When neutral antisite tellurium on the sulfur sublattice (Te_{S}) (site 1 of 2) in Ge7S2Se4Te (space group Cm) (42 atoms per supercell) is calculated with PBEsol, the average outward displacement of the defect's nearest neighbors is 0.152 Å and the largest displacement of a host atom is 0.225 Å.
When a neutral barium vacancy (V_{Ba}) in BaSrRhGe (space group R3m) (28 atoms per supercell) is calculated with r²SCAN, the average outward displacement of the defect's nearest neighbors is 0.028 Å and the largest displacement of a host atom is 0.148 Å.
We ran r²SCAN on a neutral Ta vacancy (6-fold site) in Ta3Ge2 (space group P4/mbm) (30-atom cell) and found that its average outward displacement of the defect's nearest neighbors is -0.182 Å and its largest displacement of a host atom is 0.266 Å.
When neutral antisite tantalum on the tungsten sublattice (Ta_{W}) (site 3 of 3) in TaW3Se8 (space group Pmm2) (24 atoms per supercell) is calculated with r2SCAN+D3(BJ), the average outward displacement of the defect's nearest neighbors is 0.025 Å and the largest displacement of a host atom is 0.027 Å.